gaseous Ru(PF3)3, name: tris(trifluorophosphine)ruthenium; G0W0@ωB97X-D3(BJ)//ωB97X-D3(BJ) (remark: not checked against measurements; a ground state's spin is unsure); binding energy of occupied level 7 counted down from the HOMO, degenerate levels counted once 15.8 eV; binding energy of occupied level 8 counted down from the HOMO, degenerate levels counted once 16.1 eV; binding energy of occupied level 9 counted down from the HOMO, degenerate levels counted once 16.6 eV; binding energy of occupied level 10 counted down from the HOMO, degenerate levels counted once 17.3 eV; binding energy of occupied level 11 counted down from the HOMO, degenerate levels counted once 17.7 eV; binding energy of occupied level 12 counted down from the HOMO, degenerate levels counted once 18.4 eV
amorphous In-Ga oxide (In:Ga = 1:1), O atom (bonded to 1 In and 2 Ga; 2.49 Å from the defect) at an O vacancy holding one H (charge -1; as H on metal; the missing O was bonded to 1 In and 3 Ga; nearest metals In at 1.5 Å, Ga at 1.7 Å, Ga at 2.1 Å, Ga at 2.7 Å and Ga at 3.0 Å); r²SCAN (remark: not checked against measurements; a learned potential made the glass; metals trap two of the electrons, and in HSE06 such forms are almost never as stable as charge +1; includes a lasting rearrangement of the glass; without the cell's charged background, about 0.2 eV higher per unit of positive charge; with the core hole its sign may differ); O 1s binding energy shift in the initial-state approximation, relative to the O mean in the pristine film -0.18 eV; ΔE_B(O 1s, initial state) with respect to the same site in the defect-free cell -0.03 eV
hydroxylated monoclinic HfO2(-111) surface (2.3 terminal OH/nm², 2.3 bridging OH/nm²), S atom (bonded to 2 O, and to O of the surface) of intact adsorbed SO2, coverage 0.76 per nm²; r2SCAN ΔSCF on r2SCAN+rVV10 geometries (remark: not checked against measurements; less sure, as electrons probably drifted into a level that the hole pulls down); XPS chemical shift of S 2p3/2 vs. S bonded to 2 O in SO2(g) -2.28 eV; core-hole screening part of the S 2p3/2 CLS relative to S coordinated to 2 O in an isolated SO2 molecule -2.23 eV
a single Pt adatom on bare RuAl(110), unreacted with the surface; r2SCAN+rVV10 (remark: this method missed its lab check; the program warned about an electronic state; the slab's magnetism may be an artefact); energy gain on adsorption of an isolated atom, E(slab) + E(free atom) − E(adatom/slab) 5.84 eV
α-Al2O3(0001) slab with a fluorinated surface holding 15.3 F per nm², ligand transfer F* + CH3COCl → Cl* + CH3COF, which hands Cl to a top Al atom (originally bonded to 3 O and 3 F), 1.37 nm² cell; r2SCAN+rVV10 (remark: the saddle covers only part of the step); ΔE_ZPE for the barrier measured from the adsorbed state -0.04 eV; zero-point energy correction to the transition-state energy, relative to the separated reactants -0.02 eV
amorphous Ga-Zn-O with Ga:Zn = 1:1, Zn atom (with a share of the trapped electrons; neighbours O at 1.98, 1.98 and 2.28 Å; nearest metal Ga at 2.38 Å; 2.39 Å from the defect) at interstitial H (charge -1; as a hydroxyl; nearest metals Ga at 2.3 Å, Zn at 2.4 Å, Zn at 2.6 Å, Zn at 2.7 Å and Zn at 2.9 Å); LAK ΔSCF on r2SCAN geometries (remark: not checked against measurements; a learned potential made the glass; metals trap two of the electrons; without the cell's charged background, about 0.2 eV higher per unit of positive charge); zinc 2p core-level binding energy minus its mean value in the film without defects -0.18 eV
OH-functionalized amorphous SiO2 at 4.1 OH/nm², etch step (*O)2SiF2 + HCl(g) + NH3(g) → (*O)SiClF2 + *OH + NH3(g) (HCl breaking the Si-O back bond, with NH3 as the proton's relay; once the site has reacted with 1 HF), at the Si that starts bonded to F at 1.57, F at 1.58, O at 1.60 and O at 1.61 Å, whose 1.61 Å bond breaks, 1.45 nm² cell; RPBE//r2SCAN+rVV10 (remark: r2SCAN+rVV10 missed its lab check on barriers; a higher saddle may lie on the way; a proton is already shared or passed in the adsorbed state; one patch of a glass that a learned potential made; one site of one small amorphous model; the saddle covers only a later part of the step; the surface is metastable, as it has a lower form); barrier height ΔE‡ above the adsorbed pre-reaction complex 1.08 eV; max(E_later − E_earlier) over all pairs of states on the reaction pathway, desorption included 1.17 eV
amorphous In2O3, O atom (neighbours In at 2.12 Å (which has 6 O), In at 2.13 Å (5 O), In at 2.17 Å (6 O), In at 2.17 Å (6 O)), defect-free, quenched sample 6, 1 eV broadening, energy scale calibrated to ZnO's measured peak; r2SCAN with a full core hole (remark: such values missed their lab check; a learned potential made the glass); O K-edge absorption onset at a cross section of 0.25 Mb 531.99 eV; center of gravity of the O K-edge absorption from 528 to 548 eV 538.56 eV; photon energy of the 1st of 3 absorption maxima at the oxygen K edge 533.5 eV; O K-edge NEXAFS peak energy (2nd peak out of 3) 537.6 eV; energy of the 3rd of 3 peaks in the O K-edge XAS spectrum 539.2 eV
amorphous In-Ga oxide (In:Ga = 1:2), O atom (neighbours Ga at 1.87 Å (which has 5 O), Ga at 1.88 Å (5 O), In at 2.07 Å (6 O); 3.24 Å from the defect) at an O vacancy holding one H (charge +1; as H on metal; the missing O was bonded to 2 In and 1 Ga; nearest metals Ga at 1.9 Å, In at 2.7 Å, Ga at 3.0 Å, Ga at 3.2 Å and In at 3.2 Å); r²SCAN (remark: not checked against measurements; a learned potential made the glass; without the cell's charged background, about 0.2 eV higher per unit of positive charge; with the core hole its sign may differ); O 1s binding energy shift in the initial-state approximation, relative to the O mean in the pristine film -1.01 eV; ΔE_B(O 1s, initial state) with respect to the same site in the defect-free cell -0.45 eV
gaseous BPhCl2, name: dichloro(phenyl)borane; G0W0@ωB97X-D3(BJ)//ωB97X-D3(BJ); binding energy of occupied level 1 counted down from the HOMO, degenerate levels counted once 9.6 eV; binding energy of occupied level 2 counted down from the HOMO, degenerate levels counted once 11.5 eV; binding energy of occupied level 3 counted down from the HOMO, degenerate levels counted once 11.6 eV; binding energy of occupied level 4 counted down from the HOMO, degenerate levels counted once 11.9 eV; binding energy of occupied level 5 counted down from the HOMO, degenerate levels counted once 12.6 eV; binding energy of occupied level 6 counted down from the HOMO, degenerate levels counted once 12.8 eV
MoH2(EtCp)2 adsorbed on Mo(110) precovered with 9.1 H per nm², 1.75 nm² cell; r2SCAN+rVV10//rev-vdW-DF2 (remark: the same calculation in rev-vdW-DF2 missed its lab check on clean surfaces; an adsorbate's ring lies on the surface, and has nearly left its metal); E_ad (negative = bound) -4.86 eV
zircon-type HfSiO4, F_O-Al_Si complex, charge +1, spin 1/2, about C1 symmetry, nucleus: Al with 3 O at 1.68 to 1.79 Å and 1 F at 1.73 Å, part of the defect, 1.79 Å from the atom with the most spin; DD-PBE0 on HSE06 geometries; aluminum-27 nuclear quadrupole coupling eQV_zz/h -21.3 MHz; spin density integrated over the atom's Voronoi cell -0.003 electrons
Si-N bond scission by aqueous H3PO4 in Si(NH2)(OH)2-NH2 (a model cluster for Si3N4), 3 further explicit waters, etchant at 1 mol/L, associative path; ωB97M-V/C-PCM//B3LYP-D4 (remark: this method missed its lab check; in ωB97M-V/SMD it lies below a neighboring minimum, so is no barrier from that side); relative Gibbs energy of TS2 (hydrogen transfer, 25 °C, separated reactants as zero) -26.7 kJ/mol
the reaction NiCl2* → NiCl* + Cl* on Ni-terminated δ-Ni2Si(100) (axes b < a < c) precovered with 11.5 H per nm², 1.05 nm² cell; r2SCAN+rVV10//rev-vdW-DF2 (remark: the same calculation in rev-vdW-DF2 missed its lab check on clean surfaces' barriers); activation energy from the adsorbed reactant 0.39 eV; energy of the activated complex relative to the reactant in the gas phase -2.11 eV; change in apparent activation energy relative to the clean surface, both measured from the gas phase 1.36 eV
Hf (P63/mmc), Pd migration by the vacancy mechanism, on Hf's site, paired with a vacancy of Hf; optB86b-vdW on r2SCAN geometries (remark: not checked against measurements); migration barrier within the (001) plane 0.73 eV; upper bound on the 3D migration barrier 0.80 eV; highest saddle-point energy for solute jumps, relative to the most stable solute–vacancy pair 0.73 eV; binding energy of the solute–vacancy pair (positive values mean binding) 0.06 eV
P on In's site near the interface of Al2O3 on In-terminated InP(001), 3.0 Å into the InP from interface 1, the upper cation-terminated (001) face of InP against Al2O3, at a site bonded to 4 P; r²SCAN (remark: one site in one model; a metastable level in HSE06; includes a wider rearrangement of the stack; the same calculation in HSE06 missed its lab check); defect transition level (+2/+1) above E_V of InP 0.59 eV
adsorbed MoI4 on the Si-terminated (110) surface of Mo3Si at a preadsorbed Si coverage of 17.7 atoms nm⁻², 1.35 nm² cell; rev-vdW-DF2 (remark: the surface itself rearranges; the search may have missed a lower arrangement of the layer); minimum adsorbate–surface Mo–Si distance 2.50 angstrom; minimum adsorbate–surface I–Si distance 2.63 angstrom; longest molybdenum-iodine bond length in the adsorbate 2.97 angstrom
adsorbate-free 4H-SiC(11-20) surface, C atom (in CH3; bonded to 3 H, and to Si of the surface) of reacted GaMe3 (split into C2H6Ga (on C) and CH3 (on Si)), coverage 0.93 per nm²; r2SCAN ΔSCF on r2SCAN+rVV10 geometries (remark: its lab check passed, but had no case like this; other products may be lower); C 1s BE (vs. E_vac of the adsorbate-free surface, one-point calibration to experiment) 288.71 eV; C 1s BE shift from the substrate signal 0.90 eV; initial-state term of ΔE_B(C 1s) relative to the substrate line -0.38 eV; screening component of the substrate-referenced carbon 1s binding-energy shift 1.28 eV
monoclinic ZrO2, H_i-Ta_Zr complex, charge -1, spin 1/2, about C1 symmetry, nucleus: Ta with 1 H at 1.81 Å and 7 O at 2.07 to 2.32 Å, part of the defect and with the most spin; DD-PBE0 on HSE06 geometries (remark: transition-metal guests' couplings missed their lab check; much of the isotropic part may be the PAW potential's error; the PAW potential made test molecules' isotropic parts too large; the orbital term is left out, and may be large; the isotropic part lacks core polarization); isotropic hyperfine coupling constant of ¹⁸¹Ta -558 MHz
Pd substituting for one Si atom at a depth of 0.4 Å in Sc-terminated ScSi(010), axes c < a < b; BEEF-vdW on rescaled rev-vdW-DF2 geometries (remark: the same calculation in rev-vdW-DF2 missed its lab check on pure metals; reference state: run without spin, though it may be magnetic); segregation energy ΔE_seg referenced to a like site 5.4 Å beneath the surface (negative values favour this site) -0.25 eV
reaction of OH⁻ with Ge(OGeH3)(GeH3)2-GeH3 in water breaking the Ge-Ge bond (cluster model of Ge under native GeOx), 3 further explicit waters, etchant at 1 mol/L, direct path with no adduct; ωB97M-V/C-PCM//B3LYP-D4 (remark: this method missed its lab check; a structure keeps a stray imaginary mode); G(intermediate) − G(separated reactants) at 25 °C (bond broken, new group on the center) 55.6 kJ/mol
SiHCl3* → SiHCl2* + Cl* over Si-terminated CoSi2(111) in the presence of 6.3 CH2CHCH2 per nm², 1.12 nm² cell; RPBE//rev-vdW-DF2 (remark: the surface itself rearranges; the search may have missed a lower arrangement of the layer; the barrier may be too low, as DFT didn't follow the whole path); energy of the activated complex relative to the reactant in the gas phase 4.70 eV
w-Zn0.67Mg0.33O with 4.17% Se on the anion sublattice, stress-free, one quasi-random Zn32Mg16O46Se2 cell; LDA (remark: not checked against measurements); unit-cell parameter a 3.234 angstrom; c lattice parameter 5.161 angstrom
In-Ga-Zn oxide (amorphous, 3:2:1 metal atomic ratio), Zn atom (neighbours O at 1.92, 1.97, 1.97 and 2.14 Å; nearest metal Zn at 2.98 Å), defect-free, quenched sample 3; r²SCAN (remark: not checked against measurements; a learned potential made the glass); Zn 1s binding energy shift in the initial-state approximation, relative to the Zn mean in the pristine film -0.10 eV
gas-phase allyl–chloride exchange CpMo(CO)2(allyl) + SiCl4 → CpMo(CO)2Cl + SiCl3CH2CHCH2; PBE0-D3(BJ)//ωB97X-D3(BJ) (remark: not checked against measurements); ΔH_r(T = 298 K) 92.7 kJ/mol
amorphous MgSiO3, one Ne atom, at one cell's lowest site, centred 2.51 Å from the nearest atom of the undisturbed glass, closest contact Ne to O 2.68 Å; r2SCAN on r2SCAN+rVV10 geometries (remark: not checked against measurements; a learned potential made the glass); ΔE_sol (free gas → dissolved state, negative if exothermic) 0.08 eV
reaction TiCpCl* → Ti(Cp)* + Cl* on Si/Ti-terminated C54-TiSi2(131) (axes a < b < c); RPBE//rev-vdW-DF2; activation energy from the adsorbed reactant 0.99 eV
InAs, H_As defect, neutral, H relaxed off the site, like an interstitial beside a vacancy, 1e20 defects/cm³; r2SCAN + T-matrix and Boltzmann transport (remark: this method missed its lab check; the host's gap nearly or wholly closes in this functional); phonon thermal conductivity degradation (T = 300 K) 59 %; 1/κ_defective − 1/κ_pristine at 300 K 61 m K/kW
beta-Ga2O3 (C2/m), In on Ga's site next to a vacancy of O, charge +1, spin 1/2, on the Ga site with 4 O at a mean 1.84 Å and the O site with 3 Ga at a mean 1.91 Å, about Cs symmetry, nucleus: In with 3 O at 2.05 to 2.07 Å, part of the defect and with the most spin; r2SCAN on HSE06 geometries (remark: this charge is never the stable one; the isotropic part lacks core polarization); isotropic hyperfine coupling constant a_iso for ¹¹⁵In 4484 MHz; anisotropic ¹¹⁵In hyperfine interaction constant b (A∥ = a + 2b) 113 MHz
gaseous PtOCl2, name: dichlorooxoplatinum; binary-encounter-Bethe (BEB) theory on G0W0 levels//ωB97X-D3(BJ) (remark: not checked against measurements; a ground state's spin is unsure); total cross section for ionization by electron impact at 100 eV 13.4 Å²; total cross section for ionization by electron impact at 200 eV 10.8 Å²; total cross section for ionization by electron impact at 500 eV 6.47 Å²; total cross section for ionization by electron impact at 1000 eV 3.95 Å²
amorphous In-Zn oxide (In:Zn = 1:2), Zn atom (bonded to 4 O at 1.90 to 1.99 Å) (the lower in coupling of 2 such), defect-free, quenched sample 5; r²SCAN (remark: such values missed their lab check; a learned potential made the glass); ⁶⁷Zn C_Q 13.3 MHz; quadrupolar asymmetry 0.38
near-interface V_Ge in a SiO2/Si0.5Ge0.5(001) stack (Si0.5Ge0.5 strained to the Si lattice), 6.4 Å into the Si0.5Ge0.5 from interface 1, at a site bonded to 2 Ge + 2 Si; HSE06 (remark: one site in one model); net spin moment of the cell at charge 0 0.00 μ_B; shortest distance between neighboring atoms across the vacancy, Si-Ge, charge state 0 2.79 angstrom